Simulation summary

- octalithium plumbate (#148): DFT-PBE calculated band gap 2.03 eV